First-principles data

According to HSE06-D3(BJ)//r²SCAN+rVV10, the reaction Hf* + 4 F* + HCOOH(g) → Hf vacancy + HfF3(HCOO)(g) + HF(g) at a top Hf atom (originally bonded to 5 F and 1 O) on amorphous HfO2 with 6.7 F per nm² (1.19 nm² cell) (remark: r2SCAN+rVV10 missed its lab check on which materials etch; one patch of a glass that a learned potential made; the surface is metastable, as it has a lower form) has an overall energy of reaction per atom etched of 4.18 eV.
At the HSE06 on r²SCAN+rVV10 geometries level, calcium- and silicon-codoped wurtzite GaN, with 4.17% and 4.17% of cation sites occupied, respectively (stress-free, Ga44Ca2Si2N48 SQS supercell, one configuration) (remark: this method missed its lab check) shows a calculated bandgap (counting any defect levels) of 3.22 eV.
According to PBEsol + Landauer transport, asymmetric coincidence boundary in fcc Rh (Σ27, 35.4°, (1 -4 1)∥(-11 -4 5)) with an C interstitial (stability rank 3 (of 129 sites, from the most stable down) by ML interatomic potential, 1.09 solute atoms per nm² of area) (remark: the same calculation in r2SCAN missed its lab check on pure metals' clean boundaries) has a ΔγGB (specific resistance change from the clean GB) of 0.022 fΩ m², a RA product of 0.478 fΩ m², an average probability that an electron coming from the (1 -4 1) grain is reflected of 52.9 %, an average probability that an electron coming from the (-11 -4 5) grain is reflected of 52.5 % and an area-normalised Landauer conductance, G/A of 1.104 ×10¹⁵ S/m².
At the HISS level, the gallium–vacancy pair (v_Ge–Ga_Ge) in diamond-cubic germanium (spin magnetic moments of 1 and 0 μB in charge states -2 and -3, respectively) (remark: such values missed their lab check) shows a vertical emission energy for radiative electron capture at charge state -2 of 0.09 eV, an E_opt (vertical), electron photoionization to the conduction band from charge -3 of 0.38 eV, a vertical emission energy for radiative capture of a hole by the defect in charge state -3 of 0.68 eV and a vertical photoionisation energy for hole release from charge state -2 of 0.97 eV.
According to RPBE on rev-vdW-DF2 geometries, one Mo atom on free-standing monolayer 1H-NbS2 with one S vacancy in the upper face (remark: not checked against measurements) has a trans-sheet penetration energy barrier measured from the deepest adsorption or binding site of 1.80 eV.
At the ωB97X-D3(BJ) level, gaseous SiH(NMe2) (name: (dimethylamido)hydridosilicon) shows a distance from central Si to ligand H of 1.527 angstrom, a R_Si–N of 1.707 angstrom and an angle H-Si-N of 95 °.
At the rev-vdW-DF2 level, gaseous Ti2(C6H18N4Si)2(NMe2)4 in the saturated vapor over solid Ti2(C6H18N4Si)2(NMe2)4 (C6H18N4Si has SMILES CN(C)[Si]([N-2])(N(C)C)N(C)C) (1 formula unit per primitive cell of the P-1 molecular crystal) (remark: this method missed its lab check on differences between like compounds; melting and decomposition are ignored; this method overstates metal-organics' vapor pressures, on average over tenfold; this functional's sublimation energies depend on the pseudopotentials) shows a mole fraction in the saturated vapor at a total pressure of 1 Torr of 1.
According to r²SCAN ΔSCF on r²SCAN+rVV10 geometries, a C atom (bonded to 2 H, C and S) of intact adsorbed BuSH on dehydrated amorphous SiO2 with strained, exposed Si sites and 1.4 free OH/nm² (surface coverage 0.69 nm⁻²) (remark: not checked against measurements; one small patch, and a learned potential made the glass; the surface is metastable, as it has a lower form) has a core-level C 1s binding-energy shift (relative to C bonded to 2 H, C and S in gaseous BuSH) of 0.87 eV, an initial-state part of the C 1s shift (relative to C bonded to 2 H, C and S in gaseous BuSH) of 1.72 eV and a final-state (screening) part of the C 1s shift (relative to C bonded to 2 H, C and S in gaseous BuSH) of -0.85 eV.
At the RPBE//rev-vdW-DF2 level, CHCHCHC* → CHCHC* + CH* on the Si-terminated HfSi(210) surface (b < c < a) (remark: not checked against measurements) shows a reaction energy relative to isolated adsorbed species, without coadsorbate interactions of 0.33 eV.
At the RPBE//rev-vdW-DF2 level, CH2N(C)CHC dissociation into CH2NC and CHC on the Ni-terminated (100) surface of δ-Ni2Si (lattice axes b < a < c) (remark: not checked against measurements) shows a reaction energy relative to isolated adsorbed species, without coadsorbate interactions of -0.80 eV.
At the LAK on r²SCAN geometries level, an O atom (bonded to 1 In, 1 Ga and 1 Zn at 1.82 to 2.06 Å) in amorphous InGaZnO4 (cooled at 270 K/ps) (defect-free, quenched sample 3) (remark: such values missed their lab check; a learned potential made the glass) shows a ¹⁷O quadrupolar coupling constant C_Q of -4.63 MHz.
According to r²SCAN+rVV10//rev-vdW-DF2, the reaction cyclo[CH(SiI3)CHCHCHCH]* → cyclo[CH(SiI2)CHCHCHCH]* + I* on Si-terminated CoSi2(111) (remark: not checked against measurements) has a reaction energy relative to isolated adsorbed species, without coadsorbate interactions of -1.48 eV.
According to scalar-relativistic ωB97M-V, the Tc + I system (two neutral atoms in free space) (lowest-lying state found, unrestricted orbitals) (remark: unlike r2SCAN's) has a difference between the numbers of majority- and minority-spin electrons at 1.5 Å of 0.00, a difference between the numbers of majority- and minority-spin electrons at 1.6 Å of 4 and a difference between the numbers of majority- and minority-spin electrons at 2.4 Å of 4.
According to binary-encounter-Bethe (BEB) theory on Hartree-Fock orbitals with an ωB97M-V threshold, gaseous MnS2 (name: manganese disulfide) (remark: not checked against measurements; its ionization threshold is unsure; Hartree-Fock's electronic state may differ from DFT's; spin-contaminated) has a Maxwellian electron-impact ionization rate coefficient at Te = 2 eV of 4.8e-16 m³/s, a Maxwellian electron-impact ionization rate coefficient at Te = 3 eV of 3.5e-15 m³/s, a Maxwellian electron-impact ionization rate coefficient at Te = 5 eV of 2e-14 m³/s and a Maxwellian electron-impact ionization rate coefficient at Te = 10 eV of 8.9e-14 m³/s.
At the r²SCAN + T-matrix and Boltzmann transport level, a nickel dopant on a silicon site (Ni_Si) in 3C-silicon carbide (defect density 1e20 cm-3, -1 charge state, 3 unpaired spins, electron-phonon scattering not included) (remark: this method missed its lab check on dopants that give free carriers; the defect's scattering is probably a little low; leaves out scattering by the defect's spin or reorientation) shows a mode-averaged phonon-defect scattering rate at ν = 2 THz of 0.15 ns⁻¹, a mode-averaged phonon-defect scattering rate at ν = 3 THz of 1.1 ns⁻¹, a mode-averaged phonon-defect scattering rate at ν = 4 THz of 6.3 ns⁻¹, a mode-averaged phonon-defect scattering rate at ν = 6 THz of 290 ns⁻¹, a mode-averaged phonon-defect scattering rate at ν = 8 THz of 88 ns⁻¹ and a mode-averaged phonon-defect scattering rate at ν = 12 THz of 83 ns⁻¹.
According to HSE06 on r²SCAN+rVV10 geometries, antipolar orthorhombic HfO2 (space group Pbca) in which lanthanum and aluminum substitute for 3.12% and 3.12% of the cations, respectively, and 1.56% of the oxygen sites are left empty to compensate (stress-free, Hf30LaAlO63 SQS supercell, one configuration) (remark: not checked against measurements) has a calculated bandgap (counting any defect levels) of 5.41 eV.
At the binary-encounter-Bethe (BEB) theory on Hartree-Fock orbitals with an ωB97M-V threshold level, gaseous SiOCl2 (name: dichlorooxosilicon) shows a total electron-impact ionization cross section at the peak of 9.69 Å².
At the RPBE ΔSCF on r²SCAN+rVV10 geometries level, a surface Ru atom (bonded to 9 Ru, and to F of the adsorbate; 1.2 Å below the adsorbate-free surface's top heavy atom; one of 3 alike) beside reacted CF (split into CO (with O from the slab, on Ru) and F (on Ru)) on O(2×2)/Ru(0001) surface with hcp-site O at 1/4 ML coverage (surface coverage 0.99 nm⁻²) (remark: its lab check passed, but had no case like this; other products may be lower) shows a Ru 3d5/2 BE (vs. EF, one-point calibration to experiment) of 279.85 eV and a Ru 3d5/2 core-level shift with respect to the substrate line of -0.14 eV.
At the transition-state theory on rev-vdW-DF2//r²SCAN+rVV10 level, the reaction Ru(PhEt)(Et-chd) → Ru(PhEt)* + Et-chd* (Ru(PhEt)(Et-chd) = (1-ethyl-1,4-cyclohexadiene)(ethylbenzene)ruthenium) at a full inhibitor layer of butanal (bound by butanal → C4H7O* + ½ H2; 5.6 per nm²) on clean TiN(100) surface (surface cell area 1.78 nm², p = 10 Pa) (remark: not checked against measurements; from a constrained structure, not a true saddle; its electronic state is in doubt; with estimated vibrations) shows a lg(k/s⁻¹) for the reaction starting from the adsorbed state, 250 °C of -43.0.
At the r²SCAN+rVV10 level, Pca2₁ HfO2 with 6.25% Si on the cation sites (epitaxially strained to the (001) plane of the polar phase at -3% biaxial strain, in its own lowest-energy orientation, single Hf30Si2O64 SQS) (remark: not checked against measurements) shows a relative energy with respect to the ferroelectric Pca2_1 film of -15.2 meV per formula unit.
At the PBEsol level, randomly distributed Ti vacancies in titanium monosilicide (TiSi) (space group Pnma, no. 62) (6% of Ti sites, equivalent to 3.1 per 100 total lattice sites) shows a theoretical density of 4.20 g/cm³ and a relative volume difference from the pristine crystal with the same number of sites (uncertain by 0.5 percentage points or more) of -0.6 %.
At the r2SCAN level, B20-structured CoSi(001) / TiN(111) (Ti-terminated) coincidence interface containing interstitial C (areal solute density 1/1.15 nm⁻², commensurate 6:15 surface cells, θ = 0°, ε(TiN) = 1.5%, -2.4%) (remark: this method missed its lab check; an idealized interface, with no sites tried inside the TiN; the host has moments that may be an artifact; the interface was relaxed in a higher electronic state; the conductor would break within itself first) shows a Rice-Wang strengthening energy per solute atom (positive = strengthening, negative = embrittling), solute remaining on the CoSi surface of 1.28 eV and a shift in the work of separation per unit interface area due to segregation, for cleavage leaving the solute on CoSi of 0.18 J/m2.
According to ωB97X-D3(BJ), the transition state of the gas-phase reaction Mo(cyclo[CH2CHCHCHCHCHCH])(CO)2 + Si(OH)(NH2)3 → MoH(cyclo[CH2CHCHCHCHCHCH])(OSi(NH2)3)(CO)2 (singlet path; second reactant: a molecular model of a silanol on nitride; surface modeled: silicon nitride) has a magnitude of the imaginary vibrational frequency of 1073 cm-1 and a net Hirshfeld charge on the first reactant moiety of 0.23 e.
According to rev-vdW-DF2, the (211) facet of trimolybdenum silicide (Mo3Si) (space group Pm-3n, no. 223) (outer planes as cut: Mo2/Mo2/Mo2Si2/Mo2 at depths of 0.0/1.0/1.5/2.0 Å) (remark: not checked against measurements) has a surface formation energy (at mid-range chemical potentials) of 3.34 J/m2, a surface formation energy (Si-poor limit) of 3.29 J/m2 and a surface formation energy (Si-rich limit) of 3.38 J/m2.